Computed values

Compound  Space group  Method  Remark  E_form [eV/atom]  experiment
orthorhombic Lu2CoO4  Pnma  PBE+U  -  -3.25  -
trigonal ordered Ta0.5Nb0.5P  P3m1  PET-OMAD-S (machine-learned potential)  -  -0.64  -
trigonal ordered Ga0.75Al0.25P0.75Sb0.25  P3m1  MACE-MPA-0 (machine-learned potential)  -  -0.32  -
trigonal CdMnS2  P3m1  DFT (PBE)  not the ground state  -0.58  -
Pb3Hg3STe5  Pmmm  vdW-DF-cx  doubtful: it includes the strain energy of another functional's geometry  -0.16  -
HFeS2  Cmcm  WC  doubtful: it includes the strain energy of another functional's geometry  -0.32  -
hexagonal GdRu3Pt3As4  P-6m2  PBE+U  -  -0.40  -
NaCu4Se3  P4/mmm  DFT (PBE)  -  -0.29  -
Li2Ag4PtNi  R-3m  r²SCAN+rVV10  doubtful: it includes the strain energy of another functional's geometry  -0.05  -
rhombohedral PdNiSi4  R-3m  r²SCAN+rVV10  -  -0.23  -
tetragonal ordered Hf0.5Zr0.5Se2  I41/a  DFT (PBE)  -  -1.06  -
orthorhombic Co2PtNi  Pmmm  DFT (PBEsol)  -  -0.03  -
orthorhombic ordered Hf0.25Zr0.75O2  Pmm2  DFT (PBEsol)  doubtful: it includes the strain energy of another functional's geometry  -3.54  -
tetragonal YScGaN3  I4mm  DFT (PBEsol)  -  -1.26  -
orthorhombic ordered RbGe0.5Sn0.5I0.5Br2.5  Pmmm  DFT (PBEsol)  -  -1.22  -
tetragonal SrPbZr2O6  P4/mmm  r2SCAN meta-GGA  -  -3.10  -
orthorhombic PbSi3C4  Amm2  revPBE+D3(BJ)  doubtful: it includes the strain energy of another functional's geometry  0.34  -
Li3CuF6  R-3  SevenNet-0 (machine-learned potential)  -  -2.31  -
SbGaSeTe2  R3m  PBE+D3(BJ)  -  -0.21  -
tetragonal ordered SrZr0.5Ti0.5O3  P4mm  DFT (PBE)  doubtful: it includes the strain energy of another functional's geometry  -3.16  -
rhombohedral Li2ScTaRh4  R-3m  MACE-MPA-0 (machine-learned potential)  -  -0.61  -
cubic PbZrO3  Pm-3m  r2SCAN meta-GGA  doubtful: it includes the strain energy of another functional's geometry  -2.67  -
cubic ordered NaBr0.75Cl0.25  Pm-3m  MS2  doubtful: it includes the strain energy of another functional's geometry  -1.76  -
Li2CaI4  P-42m  LAK  doubtful: it includes the strain energy of another functional's geometry  -1.62  -
Cd2ZnF6  P-3m1  rSCAN  -  -2.49  -
tetragonal Co2Ag  I4/mcm  PET-OMat-S (machine-learned potential)  -  0.76  -
β-Ge3N4  P63/m  DFT (PBE)  doubtful: it includes the strain energy of another functional's geometry  -0.02  Ge3N4 (phase not stated): formation enthalpy = -15.7 kcal/mol (298 K)
CdZnHf4O10  Amm2  DFT (PBEsol)  -  -3.01  -
HgSiNAs  P3m1  DFT (PBE)  -  0.22  -
hexagonal ScPbAsBr2  P-6m2  rVV10  -  -0.73  -
rhombohedral B2NSb  R3m  BLYP  doubtful: it includes the strain energy of another functional's geometry  0.68  -
cubic TiGe  F-43m  PET-MAD-S 1.6 (machine-learned potential)  -  0.44  -